Within DFT (r2SCAN), Ca11GaP9 (Iba2) is found to have a field gradient Vzz (Ga) of -2.60 ×10²¹ V/m², a field gradient's asymmetry (Ga) of 0.84, a quadrupole coupling size (Ga) of 10.7 MHz and a highest NQR line (Ga) of 5.97 MHz. Within DFT (r2SCAN), the potassium lithium zirconium sulfide K2Li2ZrS4 (C2/m) is found to have a field gradient Vzz (K) of -1.19 ×10²¹ V/m², a field gradient's asymmetry (K) of 0.11, a quadrupole coupling size (K) of 1.73 MHz, a highest NQR line (K) of 0.869 MHz, a field gradient Vzz (Li) of -0.036 ×10²¹ V/m² and a field gradient's asymmetry (Li) of 0.71. Within r2SCAN+rVV10, Ga2SbTe4Cl7 (P2_1/c) is found to have a field gradient Vzz (Sb) of -19.9 ×10²¹ V/m², a field gradient's asymmetry (Sb) of 0.38, a quadrupole coupling size (Sb) of 262 MHz and a highest NQR line (Sb) of 76.4 MHz. Within r2SCAN+rVV10, Ba2Eu2BiAsO (I4mm) is found to have a field gradient Vzz (O) of 2.15 ×10²¹ V/m², a field gradient's asymmetry (O) of 0.00, a quadrupole coupling size (O) of 1.33 MHz and a highest NQR line (O) of 0.400 MHz. Y5ZrIr6 intermetallic (Immm) was studied in DFT (r2SCAN), where its field gradient Vzz (Zr) equals -2.27 ×10²¹ V/m², its field gradient's asymmetry (Zr) equals 0.18, its quadrupole coupling size (Zr) equals 9.64 MHz and its highest NQR line (Zr) equals 2.87 MHz. Within DFT (r2SCAN), YNiRhGa2 (P4/nmm) is found to have a field gradient Vzz (Y) of -1.09 ×10²¹ V/m², a field gradient's asymmetry (Y) of 0.00, a field gradient Vzz (Rh) of 8.69 ×10²¹ V/m² and a field gradient's asymmetry (Rh) of 0.00. Sc6SnS4 (Cmcm) was studied in DFT (r2SCAN), where its field gradient Vzz (Sn) equals -5.94 ×10²¹ V/m² and its field gradient's asymmetry (Sn) equals 0.84. SrMn(CO3)2 (R-3) was studied in r2SCAN+U, where its field gradient Vzz (Sr) equals -3.05 ×10²¹ V/m², its field gradient's asymmetry (Sr) equals 0.00, its quadrupole coupling size (Sr) equals 22.5 MHz, its highest NQR line (Sr) equals 3.75 MHz, its field gradient Vzz (Mn) equals -0.55 ×10²¹ V/m² and its field gradient's asymmetry (Mn) equals 0.02. SrCaMnGaO5 (C2) was studied in r2SCAN+U, where its field gradient Vzz (Sr) equals -2.99 ×10²¹ V/m², its field gradient's asymmetry (Sr) equals 0.97, its quadrupole coupling size (Sr) equals 22.0 MHz, its highest NQR line (Sr) equals 3.38 MHz, its field gradient Vzz (Ca) equals 1.71 ×10²¹ V/m² and its field gradient's asymmetry (Ca) equals 0.82. Within DFT (r2SCAN), Sc4Sb2AsS (P2/m) is found to have a field gradient Vzz (As) of 0.91 ×10²¹ V/m², a field gradient's asymmetry (As) of 0.86, a quadrupole coupling size (As) of 6.82 MHz, a highest NQR line (As) of 3.81 MHz, a field gradient Vzz (S) of -1.13 ×10²¹ V/m² and a field gradient's asymmetry (S) of 0.91. LaBS3 (Pna2_1) was studied in DFT (r2SCAN), where its field gradient Vzz (La) equals 7.49 ×10²¹ V/m², its field gradient's asymmetry (La) equals 0.62, its quadrupole coupling size (La) equals 37.3 MHz, its highest NQR line (La) equals 7.67 MHz, its field gradient Vzz (B) equals 2.48 ×10²¹ V/m² and its field gradient's asymmetry (B) equals 0.10. ordered LaAu2Ga0.5Al1.5 (P-4m2) was studied in DFT (r2SCAN), where its field gradient Vzz (La) equals 5.83 ×10²¹ V/m², its field gradient's asymmetry (La) equals 0.24, its quadrupole coupling size (La) equals 29.0 MHz, its highest NQR line (La) equals 6.18 MHz, its field gradient Vzz (Ga) equals -2.49 ×10²¹ V/m² and its field gradient's asymmetry (Ga) equals 0.00. Within r2SCAN+U, the sodium manganese chromium oxide Na3MnCr2O6 (C2/m) is found to have a field gradient Vzz (Mn) of -5.73 ×10²¹ V/m², a field gradient's asymmetry (Mn) of 0.86, a quadrupole coupling size (Mn) of 45.7 MHz, a highest NQR line (Mn) of 12.4 MHz, a field gradient Vzz (Cr) of 2.48 ×10²¹ V/m² and a field gradient's asymmetry (Cr) of 0.52. Within r2SCAN+rVV10, the yttrium indium gallium iodide YIn2GaI6 (R3) is found to have a field gradient Vzz (Y) of 0.38 ×10²¹ V/m², a field gradient's asymmetry (Y) of 0.00, a field gradient Vzz (Ga) of 0.70 ×10²¹ V/m², a field gradient's asymmetry (Ga) of 0.00, a quadrupole coupling size (Ga) of 2.91 MHz and a highest NQR line (Ga) of 1.46 MHz. Within DFT (r2SCAN), ordered LaMg0.5Zn1.5Cu2 (P-4m2) is found to have a field gradient Vzz (La) of 2.13 ×10²¹ V/m², a field gradient's asymmetry (La) of 0.33, a quadrupole coupling size (La) of 10.6 MHz, a highest NQR line (La) of 2.25 MHz, a field gradient Vzz (Mg) of -0.37 ×10²¹ V/m² and a field gradient's asymmetry (Mg) of 0.00. Sr4CaPd2 intermetallic (Ima2) was studied in DFT (r2SCAN), where its field gradient Vzz (Ca) equals 1.68 ×10²¹ V/m², its field gradient's asymmetry (Ca) equals 0.03, its quadrupole coupling size (Ca) equals 1.66 MHz and its highest NQR line (Ca) equals 0.355 MHz. Within DFT (r2SCAN), the strontium copper germanide Sr3CuGe2 (Pnma) is found to have a field gradient Vzz (Cu) of 7.88 ×10²¹ V/m², a field gradient's asymmetry (Cu) of 0.05, a quadrupole coupling size (Cu) of 41.9 MHz and a highest NQR line (Cu) of 21.0 MHz. Ag3Zn2Ga3 intermetallic (P-1) was studied in DFT (r2SCAN), where its field gradient Vzz (Zn) equals 3.74 ×10²¹ V/m², its field gradient's asymmetry (Zn) equals 0.21, its quadrupole coupling size (Zn) equals 11.0 MHz and its highest NQR line (Zn) equals 3.28 MHz. Within DFT (r2SCAN), YPd3Ga2 intermetallic (P6_3/mmc) is found to have a field gradient Vzz (Y) of -3.21 ×10²¹ V/m², a field gradient's asymmetry (Y) of 0.00, a field gradient Vzz (Ga) of 5.44 ×10²¹ V/m², a field gradient's asymmetry (Ga) of 0.00, a quadrupole coupling size (Ga) of 22.5 MHz and a highest NQR line (Ga) of 11.2 MHz. Rh3In intermetallic (I4/mmm) was studied in DFT (r2SCAN), where its field gradient Vzz (In) equals -1.09 ×10²¹ V/m², its field gradient's asymmetry (In) equals 0.00, its quadrupole coupling size (In) equals 20.3 MHz and its highest NQR line (In) equals 3.39 MHz. Pd8Ge2As (Immm) was studied in DFT (r2SCAN), where its field gradient Vzz (Ge) equals -2.05 ×10²¹ V/m², its field gradient's asymmetry (Ge) equals 0.73, its quadrupole coupling size (Ge) equals 9.70 MHz, its highest NQR line (Ge) equals 1.54 MHz, its field gradient Vzz (As) equals 5.79 ×10²¹ V/m² and its field gradient's asymmetry (As) equals 0.90. the lanthanum nickel antimonide LaNiSb3 (Pbcm) was studied in DFT (r2SCAN), where its field gradient Vzz (Ni) equals 1.31 ×10²¹ V/m², its field gradient's asymmetry (Ni) equals 0.91, its quadrupole coupling size (Ni) equals 5.12 MHz and its highest NQR line (Ni) equals 2.89 MHz. Ti5CrFe4 intermetallic (P4/mmm) was studied in DFT (r2SCAN), where its field gradient Vzz (Cr) equals 3.33 ×10²¹ V/m², its field gradient's asymmetry (Cr) equals 0.00, its quadrupole coupling size (Cr) equals 12.1 MHz and its highest NQR line (Cr) equals 6.04 MHz. the barium lanthanum magnesium telluride Ba3La3MgTe8 (R-3m) was studied in r2SCAN+rVV10, where its field gradient Vzz (Ba) equals -4.03 ×10²¹ V/m², its field gradient's asymmetry (Ba) equals 0.27, its quadrupole coupling size (Ba) equals 23.0 MHz, its highest NQR line (Ba) equals 11.6 MHz, its field gradient Vzz (La) equals -3.26 ×10²¹ V/m² and its field gradient's asymmetry (La) equals 0.91. the bismuth scandium sulfide BiSc6S4 (Cmcm) was studied in DFT (r2SCAN), where its field gradient Vzz (Bi) equals -27.1 ×10²¹ V/m², its field gradient's asymmetry (Bi) equals 0.61, its quadrupole coupling size (Bi) equals 276 MHz and its highest NQR line (Bi) equals 44.7 MHz. the europium platinum germanide EuPt4Ge12 (Im-3) was studied in DFT (r2SCAN), where its field gradient Vzz (Ge) equals 4.93 ×10²¹ V/m², its field gradient's asymmetry (Ge) equals 0.25, its quadrupole coupling size (Ge) equals 23.4 MHz and its highest NQR line (Ge) equals 3.87 MHz. SnICl (Pnma) was studied in r2SCAN+rVV10, where its field gradient Vzz (Cl) equals 7.22 ×10²¹ V/m², its field gradient's asymmetry (Cl) equals 0.03, its quadrupole coupling size (Cl) equals 14.3 MHz and its highest NQR line (Cl) equals 7.13 MHz. Within r2SCAN+rVV10, Ba4As2O (Cmce) is found to have a field gradient Vzz (As) of -5.71 ×10²¹ V/m², a field gradient's asymmetry (As) of 0.05, a quadrupole coupling size (As) of 43.0 MHz, a highest NQR line (As) of 21.5 MHz, a field gradient Vzz (O) of 4.74 ×10²¹ V/m² and a field gradient's asymmetry (O) of 0.02. the scandium indium oxide Sc4In2O9 (P-3c1) was studied in DFT (r2SCAN), where its field gradient Vzz (In) equals 4.90 ×10²¹ V/m², its field gradient's asymmetry (In) equals 0.00, its quadrupole coupling size (In) equals 91.5 MHz and its highest NQR line (In) equals 15.3 MHz. the scandium nickel copper silicide ScNiCuSi2 (I-4m2) was studied in DFT (r2SCAN), where its field gradient Vzz (Sc) equals 0.78 ×10²¹ V/m², its field gradient's asymmetry (Sc) equals 0.00, its quadrupole coupling size (Sc) equals 4.13 MHz, its highest NQR line (Sc) equals 0.885 MHz, its field gradient Vzz (Ni) equals 0.16 ×10²¹ V/m² and its field gradient's asymmetry (Ni) equals 0.00. Rb2SiTe2S (P-1) was studied in r2SCAN+rVV10, where its field gradient Vzz (Si) equals -2.29 ×10²¹ V/m², its field gradient's asymmetry (Si) equals 0.93, its field gradient Vzz (S) equals -13.1 ×10²¹ V/m², its field gradient's asymmetry (S) equals 0.50, its quadrupole coupling size (S) equals 22.0 MHz and its highest NQR line (S) equals 11.5 MHz. Y6SeS5 (C2/m) was studied in DFT (r2SCAN), where its field gradient Vzz (Se) equals -0.60 ×10²¹ V/m² and its field gradient's asymmetry (Se) equals 0.02.